First-principles data

[r2SCAN+U] BaNp₄O₁₂ in C2/m: principal EFG component V_zz at the Ba site = -4.72 ×10²¹ V/m², Ba quadrupolar asymmetry parameter η_Q = 0.68, magnitude of e²qQ/h at the Ba site = 26.9 MHz, highest Ba NQR frequency = 14.5 MHz
[r²SCAN] Tl₃AgMn₂Se₆ in C2/m: principal EFG component V_zz at the Ag site = 2.09 ×10²¹ V/m², Ag quadrupolar asymmetry parameter η_Q = 0.24, principal EFG component V_zz at the Mn site = 0.72 ×10²¹ V/m², Mn quadrupolar asymmetry parameter η_Q = 0.15, magnitude of e²qQ/h at the Mn site = 5.75 MHz, highest Mn NQR frequency = 1.72 MHz
[r²SCAN] AcScZn₂Al₂ in P3̄m1: principal EFG component V_zz at the Zn site = 4.34 ×10²¹ V/m², Zn quadrupolar asymmetry parameter η_Q = 0.00, magnitude of e²qQ/h at the Zn site = 12.8 MHz, highest Zn NQR frequency = 3.84 MHz, principal EFG component V_zz at the Al site = 1.67 ×10²¹ V/m², Al quadrupolar asymmetry parameter η_Q = 0.00
[r2SCAN+rVV10] C12H14Br2I4N2Pb in P21/c: principal EFG component V_zz at the Br site = 74.5 ×10²¹ V/m², Br quadrupolar asymmetry parameter η_Q = 0.10, magnitude of e²qQ/h at the Br site = 556 MHz, highest Br NQR frequency = 279 MHz
[r2SCAN+rVV10] K₂AgCaBr₅ in Cmc2₁: principal EFG component V_zz at the Ag site = 10.4 ×10²¹ V/m², Ag quadrupolar asymmetry parameter η_Q = 0.53, principal EFG component V_zz at the Ca site = 0.93 ×10²¹ V/m², Ca quadrupolar asymmetry parameter η_Q = 0.57, magnitude of e²qQ/h at the Ca site = 0.913 MHz, highest Ca NQR frequency = 0.189 MHz
[r²SCAN] ordered Hf₀.₂₅Ti₀.₇₅Fe in P4/mmm: principal EFG component V_zz at the Hf site = 0.81 ×10²¹ V/m², Hf quadrupolar asymmetry parameter η_Q = 0.00, magnitude of e²qQ/h at the Hf site = 65.8 MHz, highest Hf NQR frequency = 14.1 MHz, principal EFG component V_zz at the Fe site = -0.04 ×10²¹ V/m², Fe quadrupolar asymmetry parameter η_Q = 0.62
[r²SCAN] NaLiRuF₆ in C2/c: principal EFG component V_zz at the Na site = 0.44 ×10²¹ V/m², Na quadrupolar asymmetry parameter η_Q = 0.37, magnitude of e²qQ/h at the Na site = 1.11 MHz, highest Na NQR frequency = 0.566 MHz, principal EFG component V_zz at the Li site = -0.052 ×10²¹ V/m², Li quadrupolar asymmetry parameter η_Q = 0.33
[r²SCAN] PbBi₆O₄(PO₄)₄ in P1̄: principal EFG component V_zz at the Pb site = 7.08 ×10²¹ V/m², Pb quadrupolar asymmetry parameter η_Q = 0.82